## RuAl (P4/mmm)
DFT (r2SCAN) results
mass per unit volume: 8.011 g cm⁻³
average nearest-neighbor distance ⟨d_NN⟩: 2.583 angstrom
length of lattice vector a: 2.980 angstrom
c: 2.989 angstrom
mean distance d_avg of the 12 nearest atoms from the Ru site: 2.716 angstrom
expt.: RuAl (B2, Pm-3m): density 7.95 g/cm³

## Nb6Mo4CoRu (I4/mmm)
DFT (r2SCAN) results
mass per unit volume: 9.367 g cm⁻³
average nearest-neighbor distance ⟨d_NN⟩: 2.757 angstrom
length of lattice vector a: 4.528 angstrom
c: 19.05 angstrom
average distance from Co to its 14 nearest neighbors: 2.935 angstrom
average distance from Ru to its 14 nearest neighbors: 2.937 angstrom

## TaW3N4 (Cmm2)
DFT (r2SCAN) results
mass per unit volume: 15.85 g cm⁻³
average nearest-neighbor distance ⟨d_NN⟩: 2.192 angstrom
length of lattice vector a: 5.752 angstrom
b-axis lattice constant: 5.766 angstrom
c: 4.981 angstrom
mean distance d_avg of the 6 nearest atoms from the W site: 2.200 angstrom

## La3Tl3Se2STe3 (Cm)
DFT (r2SCAN) results
mass per unit volume: 6.367 g cm⁻³
average nearest-neighbor distance ⟨d_NN⟩: 3.120 angstrom
length of lattice vector a: 7.830 angstrom
b-axis lattice constant: 13.56 angstrom
c: 8.295 angstrom
conventional unit cell angle β: 108.4 deg